| compound | symmetry | functional | onset of strong absorption (10 per μm) [eV] | reflectance at 589 nm [%] | refractive index at 589 nm | extinction coefficient at 589 nm | refractive index at 193 nm | extinction coefficient at 193 nm |
|---|---|---|---|---|---|---|---|---|
| Hg₂MgBe₂Se₃Te₂ | Cm | HSE06 | 2.651 | 26.01 | 3.063 | 0.227 | 2.375 | 2.158 |
| ZrNH | P4/nmm | B1WC | 2.978 | 25.27 | 3.022 | 0.004 | 2.409 | 1.866 |